DFT results

* film of LaRu₂(100) on BaMoO₄(001): r2SCAN+rVV10 with HSE06 band edges (remark: this method failed a lab check: a barrier's change between two metals on one substrate) Ec − EF at the interface 1.31 eV, EF − Ev at the interface 4.21 eV
* Al(100)/RuTe₂(110), lattice match 3: r2SCAN+rVV10 shortest nearest-neighbour distance across the interface 2.47 angstrom, interface dipole potential step ΔV -0.251 eV